First-principles data

When Ti3Co2NiSi3 (110) (space group Amm2, #38) (slab thickness = 6.9 Å) is calculated with MACE-MPA-0 (machine-learned potential), the surface energy is 2.6 J/m².

When PbGeSi4 (11-20) (space group P3m1, #156) (slab thickness = 4.1 Å) is calculated with PBE, the surface energy is 0.8 J/m².

When ordered Zr0.5Ti0.5O2 (001) (space group P21, #4) (slab thickness = 15.4 Å) is calculated with SevenNet-0 (machine-learned potential), the surface energy is 2.0 J/m².

We ran PET-OMAD-S (machine-learned potential) on ordered In0.5Ga0.5As (11-20) (space group P3m1, #156) (slab thickness = 8.3 Å) and found that its surface energy is 0.5 J/m².